Simulation summary

compound & space group & method & result \\
\hline
LiCaBi & P-62m & r²SCAN+rVV10 & ⟨q_Bader⟩(Li) 0.86 e; ⟨q_Bader⟩(Ca) 1.38 e; ⟨q_Bader⟩(Bi) -2.24 e \\
Y4In5Ga2 & P2/m, monoclinic & DFT (r2SCAN) & ⟨q_Bader⟩(Y) 1.51 e; ⟨q_Bader⟩(In) -0.75 e; ⟨q_Bader⟩(Ga) -1.14 e \\
Mg2Sn2Bi & P21/m, monoclinic & r²SCAN+rVV10 & ⟨q_Bader⟩(Mg) 1.49 e; ⟨q_Bader⟩(Sn) -1.05 e; ⟨q_Bader⟩(Bi) -0.87 e \\
LaAl12 & I4/mmm, tetragonal & DFT (r2SCAN) & ⟨q_Bader⟩(La) 1.31 e; ⟨q_Bader⟩(Al) -0.11 e \\
Rh6Ga5Ge & Cmmm, orthorhombic & DFT (r2SCAN) & ⟨q_Bader⟩(Rh) -0.62 e; ⟨q_Bader⟩(Ga) 0.65 e; ⟨q_Bader⟩(Ge) 0.44 e \\
NbO & Pm-3m & DFT (r2SCAN) & ⟨q_Bader⟩(Nb) 1.32 e; ⟨q_Bader⟩(O) -1.32 e \\
Ni2CuB & C2/m, monoclinic & DFT (r2SCAN) & ⟨q_Bader⟩(Ni) 0.05 e; ⟨q_Bader⟩(Cu) 0.07 e; ⟨q_Bader⟩(B) -0.18 e \\
ZrRhCu4 & F-43m, cubic & DFT (r2SCAN) & ⟨q_Bader⟩(Zr) 1.69 e; ⟨q_Bader⟩(Rh) -0.77 e; ⟨q_Bader⟩(Cu) -0.23 e \\
SrYAu2Ge2 & P-3m1, trigonal & DFT (r2SCAN) & ⟨q_Bader⟩(Sr) 1.45 e; ⟨q_Bader⟩(Y) 1.84 e; ⟨q_Bader⟩(Au) -1.12 e; ⟨q_Bader⟩(Ge) -0.52 e \\
double perovskite Ba2ScTaO6 & Fm-3m & DFT (r2SCAN) & ⟨q_Bader⟩(Ba) 1.58 e; ⟨q_Bader⟩(Sc) 2.11 e; ⟨q_Bader⟩(Ta) 2.98 e; ⟨q_Bader⟩(O) -1.37 e \\
Y6Ag5Sn & Immm, orthorhombic & DFT (r2SCAN) & ⟨q_Bader⟩(Y) 1.59 e; ⟨q_Bader⟩(Ag) -1.55 e; ⟨q_Bader⟩(Sn) -1.79 e \\
Ba2Pd3ZnGa4 & P-4m2, tetragonal & DFT (r2SCAN) & ⟨q_Bader⟩(Ba) 1.25 e; ⟨q_Bader⟩(Pd) -0.88 e; ⟨q_Bader⟩(Zn) -0.15 e; ⟨q_Bader⟩(Ga) 0.07 e \\